At the HSE06 ΔSCF on r²SCAN+rVV10 geometries level, a Si atom (in SiH3; bonded to 3 H, and to O of the surface) of reacted SiH4 (split into SiH3 (on O) and H (on Si)) on dehydrated a-SiO2 (strained, exposed Si sites, 1.4 free OH nm⁻²) (coverage = 0.69/nm2) (remark: not checked against measurements; one small patch, and a learned potential made the glass; the surface is metastable, as it has a lower form; other products may be lower) shows a Si 2p3/2 core-level shift with respect to Si bound to 4 H atoms in gaseous SiH4 of 0.65 eV.

At the RPBE ΔSCF on r²SCAN+rVV10 geometries level, a Si atom (bonded to 2 C and 2 Cl) of intact adsorbed SiMe2Cl2 on Ru(0001) with one hcp-bound O atom per four top-layer Ru atoms (2×2 periodicity) (coverage = 0.99/nm2) (remark: not checked against measurements; at best metastable, as a reacted form is lower) shows a core-level Si 2p3/2 binding-energy shift (relative to Si bonded to 2 C and 2 Cl in gaseous SiMe2Cl2, after adding the adsorbate-free surface's work function) of -1.00 eV.

At the HSE06 ΔSCF on r²SCAN+rVV10 geometries level, a Si atom (bonded to 2 Cl, and to O of the surface) of intact adsorbed SiCl2 on amorphous Al2O3 surface at a coverage of 7.2 OH per nm² (coverage = 0.90/nm2) (remark: not checked against measurements; one small patch, and a learned potential made the glass; the surface is metastable, as it has a lower form; at best metastable, as a reacted form is lower; a bond of the surface opens) shows a Si 2p3/2 core-level shift with respect to Si bound to 2 Cl atoms in gaseous SiCl2 of -2.69 eV.